* SrHfO3 perovskite, Pnma, cell relaxed at zero pressure, pseudocubic frame with a ≤ b ≤ c: PBEsol on r2SCAN+rVV10 geometries (remark: not checked against measurements) mean O Born charge Z* parallel to a -2.73 e, bb component of the Born effective charge tensor averaged over O sites -2.75 e, mean O Born charge Z* parallel to the c axis -2.75 e
* CaHfO3 perovskite, (111) layer biaxially strained by +2%, P21/c space group, pseudocubic axes a, b, c sorted from shortest to longest: PBEsol on r2SCAN+rVV10 geometries (remark: not checked against measurements) mean O Born charge Z* parallel to a -2.70 e, bb component of the Born effective charge tensor averaged over O sites -2.70 e, mean O Born charge Z* parallel to the c axis -2.64 e
* anatase cell of 8 TiO2 units with yttrium replacing 1 of the titanium atoms and 1 Li in the interstices, minimum-energy configuration among those examined, symmetry P1, at zero applied stress, ideal anatase axes ordered a ≤ b: PBEsol on r2SCAN+rVV10 geometries (remark: not checked against measurements; functionals give different space groups) mean O Born charge Z* parallel to a -3.01 e, bb component of the Born effective charge tensor averaged over O sites -3.01 e, mean O Born charge Z* parallel to the c axis -2.66 e, mean Li Born charge Z* parallel to a 0.80 e, bb component of the Born effective charge tensor averaged over Li sites 0.88 e, mean Li Born charge Z* parallel to the c axis 0.86 e
* anatase TiO2 supercell of 8 formula units with 4 Ti replaced by Y and 2 O vacancies, most stable of the configurations tested, unstressed C2/c structure, axes as in ideal anatase with a ≤ b: PBEsol on r2SCAN+rVV10 geometries (remark: not checked against measurements; the anatase cell is probably only metastable; the anatase cell is partly reconstructed) mean O Born charge Z* parallel to a -2.39 e, bb component of the Born effective charge tensor averaged over O sites -2.41 e, mean O Born charge Z* parallel to the c axis -2.47 e
* Sc-doped rutile TiO2 with 4 Sc replacing Ti and 2 O vacancies per 8 formula units, lowest-energy configuration found, relaxed to zero stress, space group P1, parent rutile axes with a ≤ b: DFT (PBEsol) (remark: not checked against measurements; the rutile cell is probably only metastable) mean O Born charge Z* parallel to a -2.39 e, bb component of the Born effective charge tensor averaged over O sites -2.67 e, mean O Born charge Z* parallel to the c axis -2.71 e
* SrTiO3 perovskite, (110) film clamped to the lattice of SrNbO3, space group Cc, pseudocubic axes a ≤ b: PBEsol on r2SCAN+rVV10 geometries (remark: not checked against measurements) mean O Born charge Z* parallel to a -3.04 e, bb component of the Born effective charge tensor averaged over O sites -3.04 e, mean O Born charge Z* parallel to the c axis -2.82 e
* Sn-substituted rutile TiO2 (1 Sn_Ti per 8-f.u. cell), (110) film, 0% biaxial strain, space group C2/m, ideal rutile axes with a ≤ b: PBEsol on r2SCAN+rVV10 geometries (remark: not checked against measurements) mean O Born charge Z* parallel to a -2.95 e, bb component of the Born effective charge tensor averaged over O sites -2.95 e, mean O Born charge Z* parallel to the c axis -3.56 e
* TiO2 in the rutile structure with Al on 1 of the Ti sites and H on 1 of the interstitial sites in 8 formula units, lowest-energy configuration found, (001) film under 0% biaxial strain, space group P1, ideal rutile axes with a ≤ b: PBEsol on r2SCAN+rVV10 geometries (remark: not checked against measurements) mean O Born charge Z* parallel to a -2.77 e, bb component of the Born effective charge tensor averaged over O sites -2.84 e, mean O Born charge Z* parallel to the c axis -3.30 e, mean H Born charge Z* parallel to a 0.75 e, bb component of the Born effective charge tensor averaged over H sites 0.59 e, mean H Born charge Z* parallel to the c axis 0.46 e